Computed values

1. Sc2In3(100) surface in P4/m, film 3.5 angstroms in thickness: HISS work function 3.9 eV
2. Ni4Au2Sn7(100) surface in C2/m, film 6.6 angstroms in thickness: PBEsol work function 4.6 eV
3. LaYPS(11-20) surface in R3m, film 10.1 angstroms in thickness: PBEsol work function 2.8 eV
4. YPd2Ga(100) surface in Pnma, film 3.6 angstroms in thickness: HSE06 work function 4.2 eV
5. Ta8W(100) surface in I4/mmm, film 14.7 angstroms in thickness: PBEsol work function 3.9 eV
6. Ti2CoGa(110) surface in P4/mmm, film 3.9 angstroms in thickness: AM05 work function 3.5 eV
7. Ni3Fe(110) surface in P4/mmm, film 5.2 angstroms in thickness: PBEsol work function 4.9 eV
8. U2Ir2In(100) surface in P4/mbm, film 11.4 angstroms in thickness: rVV10 work function 3.5 eV
9. Zr4Al(110) surface in I4/m, film 14.9 angstroms in thickness: LDA work function 2.9 eV
10. MgIrZn2(100) surface in I-4m2, film 7.5 angstroms in thickness: TM work function 4.1 eV
11. Co2AuCuSn4(10-10) surface in P-3m1, film 10.5 angstroms in thickness: optB88-vdW work function 4.5 eV
12. Hf2IrPd(001) surface in C2/m, film 19.9 angstroms in thickness: r2SCAN work function 4.3 eV
13. V10Mo in C2/m, (001) surface, 16.8 Å film: r2SCAN+SOC work function 3.9 eV
14. IrSn4(100) surface in P4/nbm, film 9.5 angstroms in thickness: PBEsol work function 4.3 eV
15. titanium monoaluminide(010) surface in Pmma, film 13.5 angstroms in thickness: r2SCAN+D3(BJ)-ATM work function 4.0 eV
16. Y2Rh2Au(100) surface in P4/mbm, film 3.6 angstroms in thickness: TM work function 3.4 eV
17. Ta2W, (001) surface slab, about 10 Å thick, with vanadium in place of the outermost tantalum: HSE06 (remark: doubtful) work function 3.4 eV
18. Mg5Rh6Te(010) surface in Cmmm, film 6.6 angstroms in thickness: PBEsol work function 4.3 eV
19. Zr3Au3Cu2(10-10) surface in P-62m, film 5.9 angstroms in thickness: r2SCAN work function 3.9 eV
20. TaPt2(110) surface in Immm, film 11.4 angstroms in thickness: BLYP work function 4.5 eV
21. Ti2InN(11-20) surface in R3m, film 4.6 angstroms in thickness: r2SCAN work function 3.7 eV
22. Sc3As2S, (10-10) film, about 10 Å thick ({211} on the underlying cubic axes): EV93 work function 3.5 eV
23. V2IrC, (11-20) surface slab, ca. 7 Å thick, in the ordered crystal's own setting, outermost Ir sites occupied by Ru: vdW-DF3-opt2 work function 4.3 eV
24. VW4Si3 in I4/mcm, (101) surface, 10.7 Å film: HISS work function 4.5 eV